Computed values

When Hf₃Ti₄CN₆ in No. 160 is calculated with r²SCAN+D3(BJ), the density of states N(E) averaged over approximately E_F ± 0.4 eV is 0.343 states/eV per atom.
When the point defect v_La⁰ in LaTiSb₂ in No. 129 (cell size N_atoms = 32) is calculated with DFT-r2SCAN, the average displacement of first-nearest-neighbor atoms away from the defect site is -0.020 Å and the largest displacement of a host atom is 0.110 Å.
When the (0 1 0) facet of Ir₅Pt in No. 65 (17.3 Å thick) is calculated with DFT-r2SCAN, the WF is 5.69 eV.
We ran HSE03+SOC on the (1 1 0) facet of TaPtZn₂ in No. 99 (8.0 Å thick) (remark: doubtful: it includes the strain energy of another functional's geometry) and found that its surface energy per unit area is 1.76 J/m^2.
We ran r²SCAN+D3(BJ) on BiSbTe₃ in No. 160 and found that its unit cell dimension a is 4.337 Å, its unit-cell edge length c is 31.14 Å, its theoretical density is 7.007 g cm⁻³, its mean NN distance is 3.060 Å and its average layer spacing d_avg is 10.38 Å.
When Zr₃Re₈Al in No. 156 is calculated with DFT-PBEsol, the density of states N(E) averaged over approximately E_F ± 0.4 eV is 0.753 states/eV per atom.
When ordered Mg₀.₅Cd₀.₅S₀.₅Se₀.₅ in No. 8 is calculated with PET-OMAD-S (machine-learned potential), the volume is 25.3 Å³ per atom.
We ran r²SCAN+SOC on CuRu₂PtZn in No. 15 (remark: doubtful: it includes the strain energy of another functional's geometry) and found that its excess enthalpy over a mechanical mixture of C2/c Cu₃PtZn and C2/c Ru₃PtZn is 114.1 meV per atom.